Simulation summary

- gaseous Cr(C2H4)(CO)5⁺, doublet, cation of: pentacarbonyl(ethylene)chromium: ωB97X-D3(BJ) Hirshfeld charge of the chromium atom 0.30 e, Hirshfeld charge on the C2H4 ligand 0.18 e, lowest net charge of one carbonyl ligand from Hirshfeld population analysis 0.04 e, max. signed Hirshfeld charge on one CO ligand 0.14 e, Hirshfeld spin population on the Cr atom 0.91, Hirshfeld spin population on the ethylene ligand 0.00
- gaseous CrO2(OH)(OtBu)⁺, doublet, cation of: (tert-butoxo)(hydroxo)dioxochromium: ωB97X-D3(BJ) (remark: the ion is at best metastable) Hirshfeld charge of the chromium atom 0.87 e, Hirshfeld charge q per single-atom O ligand on the central Cr -0.20 e, Hirshfeld charge of the hydroxo ligand -0.02 e, Hirshfeld partial charge of the tert-butoxo ligand 0.56 e, Hirshfeld spin population on the Cr atom -0.07, Hirshfeld spin on each terminal O bound directly to the central Cr 0.05